Calculated properties

monoclinic CoPdAu2Sn4 (010) in C2/m, #12, 8.3 Å thick film / DFT-HSE06 / electronic DOS in a window of about ±0.2 eV centered on the Fermi energy 0.475 states/eV per atom
hexagonal TaNi3 in P6_3/mmc, #194 / DFT-PBEsol / ΔEf -0.37 eV/atom
Hf2Nb2CN2 in Imm2, (100) surface, 4.4 Å film / DFT-r2SCAN / electronic DOS in a window of about ±0.2 eV centered on the Fermi energy 0.414 states/eV per atom
cubic ZrRhCuIn in F-43m, #216 / DFT-PBEsol / computed band gap Eg 0.00 eV
rhombohedral K2SrBe2F8 in R-3m, #166, point defect Ga_Be, 1-in-8 replacement / DFT-PBEsol (remark: doubtful: two programs disagree under PBEsol) / highest spin magnetic moment among all atomic sites 0.162 Bohr magnetons
tetragonal MoRu2Si (110) in P4/mmm, #123, 6.0 Å thick film / DFT-r2SCAN / electronic DOS in a window of about ±0.2 eV centered on the Fermi energy 0.771 states/eV per atom
ZrS in P4/nmm, W substituting for Zr, 25% W / WC (remark: doubtful: the average over energy may be far from the value at the Fermi level itself, and can even change the other way) / electronic DOS in a window of about ±0.4 eV centered on the Fermi energy 0.668 states/eV per atom
monoclinic Ba6Zn3InGe4 in C2, #5 / DFT-PBEsol / mean atomic volume 30.5 A^3/atom
cubic Li8Rh4AlGa3 in P-43m, #215, point defect Cd_Ga, 1-in-6 replacement / DFT-r2SCAN / substitution energy 1.11 eV
monoclinic Ca3Au4Ge2 in C2/m, #12 / OFR2 (remark: doubtful: it includes the strain energy of another functional's geometry) / ΔEf -0.70 eV/atom
TaNb11, (001) film, about 15 Å thick, with Cr for the outermost Nb / DFT-r2SCAN / computed band gap Eg 0.00 eV
tetragonal ordered MgS0.8Se0.2 in I4/mmm, #139 / DFT-r2SCAN / hole eff. mass (directional harmonic avg.) 0.509 mₑ